When the reactant complex of the gas-phase abstraction Co(EtCp)2 + H → Co(cyclo[C(CHCH3)CHCHCHCH])(EtCp) + H2 (triplet) is calculated with ωB97X-D3(BJ), the entropy with respect to the infinitely separated reactants (298 K, 1 bar) is -82.8 J/(mol K), the bond length d_Co–H of the additional bond between the two reacting species is 1.45 Å, the Mayer bond index of the additional Co–H bond joining the two reactants is 0.73, the bond length d_C–H of the additional bond between the two reacting species is 2.02 Å, the Mayer bond index of the additional C–H bond joining the two reactants is 0.17 and the Hirshfeld charge of the first reactant fragment is -0.01 e.
When the encounter complex in the gas-phase silyl-transfer reaction between RuF5 and SiHCl3 yielding Ru(SiCl3)F4 and HF (quartet) is calculated with ωB97X-D3(BJ), the entropy with respect to the infinitely separated reactants (298 K, 1 bar) is -161.0 J/(mol K), the bond length d_Ru–Cl of the additional bond between the two reacting species is 2.50 Å, the Mayer bond index of the additional Ru–Cl bond joining the two reactants is 0.52, the Hirshfeld charge of the first reactant fragment is -0.23 e and the net spin population on the first reactant fragment is 3.00.